Computed values

crystal & space group & case & theory & result \\
\hline
Y$_{2}$LaNi & P4mm, No. 99 & - & DFT-r2SCAN & product of resistivity and electron mean free path in the ab plane 12.77 10⁻¹⁶ Ω m² \\
ordered Ba$_{0.5}$Ca$_{0.5}$ & R$\bar{3}$m, No. 166 & - & DFT-PBEsol & product of resistivity and electron mean free path in the ab plane 20.75 10⁻¹⁶ Ω m²; product of resistivity and electron mean free path along the c direction 25.69 10⁻¹⁶ Ω m² \\
Hf$_{2}$GaN & R3m, No. 160 & at 5 GPa & DFT-r2SCAN & product of resistivity and electron mean free path in the ab plane 13.41 10⁻¹⁶ Ω m²; product of resistivity and electron mean free path along the c direction 22.98 10⁻¹⁶ Ω m² \\
ZrIr$_{2}$Ga & I4/mmm, No. 139 & on the lattice of TiIr2Ga & DFT-r2SCAN & product of resistivity and electron mean free path in the ab plane 78.69 10⁻¹⁶ Ω m²; product of resistivity and electron mean free path along the c direction 5.410 10⁻¹⁶ Ω m² \\
NbTi2C2N & P3m1 & - & DFT-PBEsol & product of resistivity and electron mean free path in the ab plane 9.559 10⁻¹⁶ Ω m²; product of resistivity and electron mean free path along the c direction 11.94 10⁻¹⁶ Ω m²; Poisson's ratio from the Hill-averaged bulk and shear moduli 0.220; longitudinal sound speed in the polycrystalline material 9.434 km/s; transverse elastic wave velocity in the polycrystal 5.652 km/s; Debye characteristic temperature from elastic data 860.8 K \\
Y2HfNbSi2 & P-4m2 & - & DFT-PBEsol & product of resistivity and electron mean free path in the ab plane 18.16 10⁻¹⁶ Ω m²; product of resistivity and electron mean free path along the c direction 35.73 10⁻¹⁶ Ω m²; Poisson's ratio from the Hill-averaged bulk and shear moduli 0.298 \\
Sc3ZnAl2 & P4/mmm & - & DFT-PBEsol & product of resistivity and electron mean free path in the ab plane 16.41 10⁻¹⁶ Ω m²; product of resistivity and electron mean free path along the c direction 25.99 10⁻¹⁶ Ω m²; Poisson's ratio from the Hill-averaged bulk and shear moduli 0.259; longitudinal sound speed in the polycrystalline material 6.200 km/s; transverse elastic wave velocity in the polycrystal 3.536 km/s; Debye characteristic temperature from elastic data 442.3 K \\
Rh$_{3}$Al & I4/mmm, No. 139 & on the lattice of Ag3Al & DFT-PBEsol & product of resistivity and electron mean free path in the ab plane 15.70 10⁻¹⁶ Ω m²; product of resistivity and electron mean free path along the c direction 19.21 10⁻¹⁶ Ω m² \\